First-principles data

Formula; Case; Theory; Remark; Result
baddeleyite-type HfO2; La–Cu defect pair (La_Hf–Cu_i), charge -2, atom: O with 1 Cu at 2.00 Å, 2 Hf at 2.07 to 2.13 Å, 1 La at 2.43 Å and 1 O at 2.59 Å, 2.0 Å from the defect; PBEsol ΔSCF on r²SCAN geometries; such values missed their lab check; "O 1s BE shift referenced to the same crystallographic site in the pristine host -0.85 eV; O 1s binding energy minus its site-averaged value in the defect-free lattice -1.09 eV"
A-La2O3; Al–vacancy defect pair (AlLa–VO), charge +2, on the O site with 6 La at 2.73 Å and the O site with 4 La at 2.37 to 2.45 Å, atom: O with 1 Al at 1.81 Å and 3 La at 2.38 to 2.43 Å, 1.8 Å from the defect; HSE06 ΔSCF on r²SCAN geometries; such values missed their lab check; "O 1s BE shift referenced to the same crystallographic site in the pristine host 0.88 eV; O 1s binding energy minus its site-averaged value in the defect-free lattice 1.01 eV"
amorphous Ga2O3; O atom (neighbours Ga at 1.81 Å (which has 4 O), Ga at 1.89 Å (5 O), Ga at 1.94 Å (5 O)), pristine structure from quench run 5; HSE06 ΔSCF on r²SCAN geometries; "not checked against measurements; a learned potential made the glass"; O 1s BE shift vs. mean O BE of the defect-free film -0.72 eV